With ωB97M-V//r²SCAN+rVV10, we obtain for the reaction Sn-O-H* + Hf(NMe2)4 → Sn-O-Hf(NMe2)3* + HNMe2 (next cycle's ligand exchange; following O-H* + SnCl4 → O-SnCl3* + HCl and then O-SnCl3* + H2O → O-SnCl2(OH)* + HCl and then O-SnCl2(OH)* + H2O → O-SnCl(OH)2* + HCl and then O-SnCl(OH)2* + H2O → O-Sn(OH)3* + HCl; the grafted Sn is bonded to one O and one OH of the surface) on hydroxylated α-cristobalite SiO2(101) with 4.9 single silanols per nm² (periodic surface cell, 1.63 nm²) (remark: not checked against measurements) an adsorption energy before reaction (negative if bound) of -2.67 eV.
With DFT-PBEsol, we obtain for the band of the umbrella of CH3 bonded to Si (one mode per cell) at the reacting site after the step SiH3CH3(g) → SiH2CH3* + H* (at the two atoms of one dimer (bare Si and bare Ge)) on bare Si(001)-2×1 (supercell cross-section 2.4 nm²) (remark: not checked against measurements; the product may have lower forms; rough, from few k-points) a sum of the two in-plane components of the infrared intensity per cell of 2.9 km/mol.
Calculations on the etch step *In + *OH + HCl(g) + H2O(g) → *In-Cl + H2O(g) + H2O(g) (HCl turning OH into H2O, with H2O as the proton's relay, with its Cl going to In) on OH-terminated a-InGaZnO4, 6.9 OH/nm² (1.16 nm^2 surface supercell) with HSE06-D3(BJ)//r²SCAN+rVV10 (remark: not checked against measurements; one patch of a glass that a learned potential made; the surface is metastable, as it has a lower form) yield a total adsorption energy of both molecules before reaction, negative if bound of -0.94 eV, a reaction energy from the separated reactants to the separated products of -1.17 eV, an energy of reaction from the isolated reactants to the adsorbed products, without desorption of -2.20 eV and an energy to desorb both gaseous products of 1.03 eV.
Calculations on AlMeCl2 adsorbed on hydroxylated monoclinic HfO2(-111), with 2.3 terminal OH and 2.3 bridging OH per nm² (undissociated, 0.76 molecules/nm²) with RPBE-D3//r²SCAN+rVV10 (remark: not checked against measurements; counts from the monomer, though the vapour can be largely dimers; a bond of the surface opens) yield an E_ads (negative for stable adsorption) of -2.46 eV.
Calculations on tetraisopropoxohafnium adsorbed on a full inhibitor layer of butanethiol (bound by BuSH → C4H9S* + ½ H2; 5.7 per nm²) on bare Ru(0001) (1.57 nm² cell) with optB88-vdW//r²SCAN+rVV10 (remark: not checked against measurements) yield a non-dissociative adsorption energy (negative if bound) of -1.12 eV.